Computed values

Sr₂Pd₃Si₂ (C2/m, monoclinic) by DFT-r2SCAN -> Sr 4d partial density of states at the Fermi level per eV per Sr atom 0.17, Pd 4d partial density of states at the Fermi level per eV per Pd atom 0.14, Si 3p partial density of states at the Fermi level per eV per Si atom 0.33
Y₂Cu₃Au (Imm2, orthorhombic) by DFT-r2SCAN -> Y 4d partial density of states at the Fermi level per eV per Y atom 0.82, Cu 3d partial density of states at the Fermi level per eV per Cu atom 0.075, Au 5d partial density of states at the Fermi level per eV per Au atom 0.058
Ca3MgAg2 (P4/mmm) by DFT-r2SCAN -> Ca 3d partial density of states at the Fermi level per eV per Ca atom 0.87, Ag 4d partial density of states at the Fermi level per eV per Ag atom 0.030
Ti2Pt3Cu4 (C2/m) by DFT-r2SCAN -> Ti 3d partial density of states at the Fermi level per eV per Ti atom 0.80, Pt 5d partial density of states at the Fermi level per eV per Pt atom 0.20, Cu 3d partial density of states at the Fermi level per eV per Cu atom 0.089
Y₇Mg (Fm3̄m, cubic) by DFT-r2SCAN -> Y 4d partial density of states at the Fermi level per eV per Y atom 1.28
Sr6Ag5 (Immm) by DFT-r2SCAN -> Sr 4d partial density of states at the Fermi level per eV per Sr atom 1.06, Ag 4d partial density of states at the Fermi level per eV per Ag atom 0.032
In2Sn7 (P-31m) by DFT-r2SCAN -> In 5s partial density of states at the Fermi level per eV per In atom 0.15, In 5p partial density of states at the Fermi level per eV per In atom 0.27, Sn 5s partial density of states at the Fermi level per eV per Sn atom 0.083, Sn 5p partial density of states at the Fermi level per eV per Sn atom 0.39
Ti₂Ni₄GaAl (P4/mmm, tetragonal) by DFT-r2SCAN -> Ti 3d partial density of states at the Fermi level per eV per Ti atom 1.16, Ni 3d partial density of states at the Fermi level per eV per Ni atom 0.79, Ga 4s partial density of states at the Fermi level per eV per Ga atom 0.025, Ga 4p partial density of states at the Fermi level per eV per Ga atom 0.34, Al 3p partial density of states at the Fermi level per eV per Al atom 0.35
Hf3VRu2 (P4/mmm) by DFT-r2SCAN -> Hf 5d partial density of states at the Fermi level per eV per Hf atom 0.22, V 3d partial density of states at the Fermi level per eV per V atom 0.19, Ru 4d partial density of states at the Fermi level per eV per Ru atom 0.13
SrNiBi₃ (Pmn2₁, orthorhombic) by r²SCAN+rVV10 -> Sr 4d partial density of states at the Fermi level per eV per Sr atom 0.22, Ni 3d partial density of states at the Fermi level per eV per Ni atom 0.58, Bi 6s partial density of states at the Fermi level per eV per Bi atom 0.050, Bi 6p partial density of states at the Fermi level per eV per Bi atom 0.49
Ni₃AuGa₂ (P4/mmm, tetragonal) by DFT-r2SCAN -> Ni 3d partial density of states at the Fermi level per eV per Ni atom 0.58, Au 5d partial density of states at the Fermi level per eV per Au atom 0.10, Ga 4s partial density of states at the Fermi level per eV per Ga atom 0.039, Ga 4p partial density of states at the Fermi level per eV per Ga atom 0.24
Ba₃Au₂Sn₄ (C2/m, monoclinic) by DFT-r2SCAN -> Ba 5d partial density of states at the Fermi level per eV per Ba atom 0.57, Au 5d partial density of states at the Fermi level per eV per Au atom 0.10, Sn 5s partial density of states at the Fermi level per eV per Sn atom 0.011, Sn 5p partial density of states at the Fermi level per eV per Sn atom 0.56
URuSb (P6̄2m, hexagonal) by DFT-r2SCAN -> U 6d partial density of states at the Fermi level per eV per U atom 0.31, U 5f partial density of states at the Fermi level per eV per U atom 1.25, Ru 4d partial density of states at the Fermi level per eV per Ru atom 0.21, Sb 5s partial density of states at the Fermi level per eV per Sb atom 0.011, Sb 5p partial density of states at the Fermi level per eV per Sb atom 0.099
SrCaLa (P4/nmm, tetragonal) by DFT-r2SCAN -> Sr 4d partial density of states at the Fermi level per eV per Sr atom 0.98, Ca 3d partial density of states at the Fermi level per eV per Ca atom 0.57, La 5d partial density of states at the Fermi level per eV per La atom 1.12, La 4f partial density of states at the Fermi level per eV per La atom 0.10
Zr2InN (P63/mmc) by DFT-r2SCAN -> Zr 4d partial density of states at the Fermi level per eV per Zr atom 0.65, In 5s partial density of states at the Fermi level per eV per In atom 0.012, In 5p partial density of states at the Fermi level per eV per In atom 0.17, N 2p partial density of states at the Fermi level per eV per N atom 0.055
Y₆As₂P₃Te (C2/m, monoclinic) by DFT-r2SCAN -> Y 4d partial density of states at the Fermi level per eV per Y atom 0.27, As 4s partial density of states at the Fermi level per eV per As atom 0.001, As 4p partial density of states at the Fermi level per eV per As atom 0.055, P 3p partial density of states at the Fermi level per eV per P atom 0.045, Te 5s partial density of states at the Fermi level per eV per Te atom 0.001, Te 5p partial density of states at the Fermi level per eV per Te atom 0.052
BaLaMg₂In₂ (P3̄m1, trigonal) by DFT-r2SCAN -> Ba 5d partial density of states at the Fermi level per eV per Ba atom 0.55, La 5d partial density of states at the Fermi level per eV per La atom 0.51, La 4f partial density of states at the Fermi level per eV per La atom 0.081, In 5s partial density of states at the Fermi level per eV per In atom 0.015, In 5p partial density of states at the Fermi level per eV per In atom 0.51
La2Pd4Pt2Si (I4/mmm) by DFT-r2SCAN -> La 5d partial density of states at the Fermi level per eV per La atom 0.24, La 4f partial density of states at the Fermi level per eV per La atom 0.048, Pd 4d partial density of states at the Fermi level per eV per Pd atom 0.22, Pt 5d partial density of states at the Fermi level per eV per Pt atom 0.27, Si 3p partial density of states at the Fermi level per eV per Si atom 0.55
TaRu₅Ga₄ (P4/mmm, tetragonal) by DFT-r2SCAN -> Ta 5d partial density of states at the Fermi level per eV per Ta atom 0.12, Ru 4d partial density of states at the Fermi level per eV per Ru atom 0.92, Ga 4s partial density of states at the Fermi level per eV per Ga atom 0.008, Ga 4p partial density of states at the Fermi level per eV per Ga atom 0.12
Mg₃Zr₅ (Pmm2, orthorhombic) by DFT-r2SCAN -> Zr 4d partial density of states at the Fermi level per eV per Zr atom 0.98
Co₃Sn₅Ge (C2/m, monoclinic) by DFT-r2SCAN -> Co 3d partial density of states at the Fermi level per eV per Co atom 0.39, Sn 5s partial density of states at the Fermi level per eV per Sn atom 0.028, Sn 5p partial density of states at the Fermi level per eV per Sn atom 0.16, Ge 4s partial density of states at the Fermi level per eV per Ge atom 0.035, Ge 4p partial density of states at the Fermi level per eV per Ge atom 0.11
Sr5Al4 (C2/m) by DFT-r2SCAN -> Sr 4d partial density of states at the Fermi level per eV per Sr atom 0.49, Al 3p partial density of states at the Fermi level per eV per Al atom 0.78
YNiO3 (Pnma) by r²SCAN+U -> Y 4d partial density of states at the Fermi level per eV per Y atom 0.013, Ni 3d partial density of states at the Fermi level per eV per Ni atom 0.18, O 2p partial density of states at the Fermi level per eV per O atom 0.13
Sn5Sb (P6/mmm) by DFT-r2SCAN -> Sn 5s partial density of states at the Fermi level per eV per Sn atom 0.080, Sn 5p partial density of states at the Fermi level per eV per Sn atom 0.35, Sb 5s partial density of states at the Fermi level per eV per Sb atom 0.051, Sb 5p partial density of states at the Fermi level per eV per Sb atom 0.37